Calculated properties

tetragonal TaVO5 (space group I4mm) | PBE (remark: doubtful: it includes the strain energy of another functional's geometry) | ΔEf: -2.42 eV/atom
NbAs2 (space group I4/mmm) | PBEsol (remark: doubtful: it includes the strain energy of another functional's geometry) | ΔEf: -0.47 eV/atom
cubic perovskite NaNbO3 | WC (remark: doubtful: it includes the strain energy of another functional's geometry) | ΔEf: -2.56 eV/atom [measured: NaNbO3 (rhombic, Pbcm): formation enthalpy -1325 kJ/mol (298 K)]
trigonal Hg3Bi2 (space group P-3m1) | RPBE (remark: doubtful: it includes the strain energy of another functional's geometry) | ΔEf: 0.26 eV/atom
trigonal Ga4TeSe2S (space group P3m1) | PBE+D3 (remark: doubtful: it includes the strain energy of another functional's geometry) | ΔEf: -0.53 eV/atom
monoclinic TiMoSe4 (space group P2/m) | LDA (remark: doubtful: it includes the strain energy of another functional's geometry) | ΔEf: -0.75 eV/atom
Au2AgIn (space group Pmm2) | PET-OMat-S (machine-learned potential) | ΔEf: -0.14 eV/atom
GdRuAl3 (space group Pm-3m) | PBE+U | ΔEf: -0.55 eV/atom
orthorhombic IrPtSi2 (space group Pmn2_1) | PBE | ΔEf: -0.73 eV/atom
orthorhombic Pb2ZrTiO6 (space group Pmm2), started as Pmm2 | r2SCAN+rVV10 (remark: doubtful: it includes the strain energy of another functional's geometry) | ΔEf: -2.72 eV/atom
ZrVMo2 (space group P2/m) | PET-OMat-S (machine-learned potential) | ΔEf: 0.07 eV/atom
6H-ZnS, started as P63mc (form 1) | PBEsol | ΔEf: -0.81 eV/atom [measured: ZnS (zincblende, F-43m): formation enthalpy -205 kJ/mol (298 K)]
rhombohedral Pt6TeSe5 (space group R32) | PBE | ΔEf: -0.09 eV/atom
monoclinic WMoTe4 (space group Pm) | PBE (remark: doubtful: it includes the strain energy of another functional's geometry) | ΔEf: -0.09 eV/atom
orthorhombic TaNbN2 (space group Imm2) | PET-OMat-S (machine-learned potential) | ΔEf: -1.12 eV/atom
Hf3NbFe8 (space group P3m1) | SCAN (remark: doubtful: it includes the strain energy of another functional's geometry) | ΔEf: -0.23 eV/atom
Ga6InSb7 (space group R3m) | r2SCAN (remark: doubtful: it includes the strain energy of another functional's geometry) | ΔEf: -0.21 eV/atom
tetragonal Zn2SiO4 (space group I4/mmm) | PBE | ΔEf: -1.55 eV/atom [measured: Zn2SiO4 (R-3): formation enthalpy -1636.7 kJ/mol (298 K)]
tetragonal BaPb2Sn3O9 (space group P4/mmm) | MACE-MPA-0 (machine-learned potential) | ΔEf: -1.78 eV/atom
trigonal InScAl2N4 (space group P3m1) | LDA (remark: doubtful: it includes the strain energy of another functional's geometry) | ΔEf: -1.32 eV/atom
GdRuSi3 (space group Pm-3m) | PBE+U | ΔEf: -0.48 eV/atom
monoclinic Cd3PbS2Se2 (space group Pm) | PET-OMat-S (machine-learned potential) | ΔEf: -0.56 eV/atom
monoclinic VNiP2S6 (space group C2) | PBE (remark: doubtful: it includes the strain energy of another functional's geometry) | ΔEf: -0.37 eV/atom
trigonal Ti3Nb3Al2C4 (space group P3m1) | PBE | ΔEf: -0.74 eV/atom